First-principles data

crystal & system & functional & remark & magnitude of the change on doping in the vacuum-level step [eV] \\
\hline
unsupported (-111) nanosheet comprising 6 cationic layers of m-ZrO2 (P21/c) & with 2 H2O taken up on each face, doped with 1 Ti for Zr per 44 Å² cell, dopants in the middle layers & PBEsol on r²SCAN+rVV10 geometries & not checked against measurements; sensitive to the arrangement of H & 0.07 \\